Calculated properties

With RPBE//r²SCAN+rVV10, we obtain for the etch step *Hf + *NH2 + HF(g) + NH3(g) → *Hf-F + NH3(g) + NH3(g) (HF turning NH2 into NH3, with NH3 as the proton's relay) on aminated monoclinic-phase HfO₂(001) whose surface holds 3.8 bridging NH₂ and 3.8 bridging OH per nm² (1.06 nm² cell) (remark: not checked against measurements; a better way to the gas may need less; the surface is metastable, as it has a lower form) a total desorption energy of both gaseous products of 0.44 eV.